formula, space group, case, theory, remark, result
diamond cubic Si, Fd-3m, "Al on Si's site next to interstitial O, charge -1, C1 but nearly Cs symmetry, local vibrational mode: the highest of 2, an asymmetric Si-O-Al stretch", r²SCAN, -, "harmonic wavenumber 1136 cm-1; harmonic wavenumber (64-site cell, one k-point) 1103 cm-1; harmonic wavenumber (¹⁸O in place of ¹⁶O at the defect's O) 1085 cm-1; harmonic wavenumber (³⁰Si in place of ²⁸Si at a Si 1.59 Å from the defect's O) 1130 cm-1"
α-cristobalite SiO2(101) with a single-silanol density of 4.9 nm⁻², -, "loss peak (mostly the O-H stretch of weakly hydrogen-bonded OH bonded to Si) in the infrared difference spectrum (after less before, reacting groups only, field normal to the surface, 20 cm-1 line width) of the step O-H* + Si(nPr)Cl3 → O-SiCl3* + C3H8, cell area 1.6 nm²", r²SCAN+rVV10, such values missed their lab check in r2SCAN+rVV10; the product may have lower forms, harmonic wavenumber 3697 cm-1